Computed values

Calculations on Pb2ZnWO6 (lead zinc tungstate) [#87] with rSCAN yield a me* of 1.44 m_0.
With EV93, we obtain for SrPb2As2 [#164] a me* of 0.30 m_0.
With DFT (PBEsol), we obtain for Cs2Rb2Mg4Sb3As [#107] (lattice fixed to that of Cs2K2Mg4Sb3As) a me* of 0.30 m_0.
With HSE06+D3, we obtain for ZrS2 (zirconium(IV) sulfide) [#186] (under biaxial strain of +0.5% in the (0001) plane) (remark: doubtful: differences from other cells or methods may come from unequal k-meshes, smearings or other settings) a me* of 0.74 m_0.
Calculations on KZnCoH6 [#149] (pressurized to 10 GPa) with TASK yield a me* of 1.19 m_0.
Calculations on CuAl3As2Te2 [#115] with SCAN+rVV10 yield a me* of 0.38 m_0.
Calculations on C7F5N [#7] with HSE06+D3 (remark: doubtful) yield a me* of 8.18 m_0.
With sX-LDA, we obtain for MnNiF6 [R-3] a me* of 2.66 m_0.
Calculations on tetragonal perovskite strontium stannate (under biaxial strain of -3% in the (001) plane) with N12 yield a me* of 0.33 m_0.
With SCAN+rVV10, we obtain for Pb4CdSeTe4 [#139] a me* of 0.20 m_0.
Calculations on LaScRh2Te2 [P-4m2] with SCAN+rVV10 yield a me* of 0.44 m_0.
Calculations on La2ZnPtO6 [P21/c] with TM (remark: doubtful) yield a me* of 1.25 m_0.
Calculations on MgCu2SiSSe3 [#8] (under biaxial strain of -0.8% in the (001) plane) with WC yield a me* of 0.16 m_0.
Calculations on Rb2FeBr5 [#107] with DFT (r2SCAN) (remark: not the ground state; doubtful) yield a me* of 3.84 m_0.
With DFT (PBEsol), we obtain for CuBSSe [Cc] a me* of 0.43 m_0.
With r²SCAN+rVV10+SOC, we obtain for Ga2Te2ClBr [#8] (lattice fixed to that of Al2Te2ClBr) a me* of 0.33 m_0.
With DFT (r2SCAN), we obtain for hexagonal zinc metatitanate (remark: doubtful) a me* of 3.20 m_0.
Calculations on PbAg2C2O6 [#147] (lattice fixed to that of CaAg2C2O6) with DFT (LDA) (remark: doubtful) yield a me* of 1.30 m_0.
With GLLB-SC, we obtain for demicheleite-(Br) (BiSBr) [Pnma] (+3.6% biaxial strain in the (010) plane) a me* of 0.48 m_0.
With r²SCAN+D3(BJ)-ATM, we obtain for C7H3ClN2O2 [#2] (pressurized to 6 GPa) a me* of 3.44 m_0.
With hybrid DFT (HSE06), we obtain for MgNbFeAl [#216] (lattice fixed to that of MgNbRuAl) a me* of 0.37 m_0.
Calculations on C4H3F2N [#61] (pressurized to 3 GPa) with vdW-DF3-opt1 yield a me* of 0.65 m_0.
With DFT (PBEsol), we obtain for Sr2IrO4 (distrontium iridium tetroxide) [#123] (remark: doubtful: the gap is so narrow that the bands may be inverted) a me* of 7.96 m_0.
Calculations on SrCa2MoN4 [#31] (pressurized to 8 GPa) with DFT (PBEsol) yield a me* of 1.28 m_0.
Calculations on C18H12N4 [P-1] (at 1.5 GPa) with rVV10 yield a me* of 0.87 m_0.
With SCAN, we obtain for TiGeO4 [#115] a me* of 0.39 m_0.
Calculations on alpha-alane with DFT (r2SCAN) yield a me* of 0.33 m_0.
With DFT (r2SCAN), we obtain for CdZn5S6 [#146] a me* of 0.19 m_0.
With rev-vdW-DF2, we obtain for Mo3WTe8 [Imm2] (-2.4% uniaxial strain along [100], other dimensions held) (remark: doubtful) a me* of 0.45 m_0.
With vdW-DF-cx, we obtain for AgBGeS4 [#82] a me* of 0.39 m_0.
Calculations on HfO3 [#63] (under biaxial strain of +1% in the (010) plane) with optB88-vdW yield a me* of 1.04 m_0.
With WC, we obtain for AgIrS2 [#164] (remark: doubtful: the gap is so narrow that the bands may be inverted) a me* of 0.22 m_0.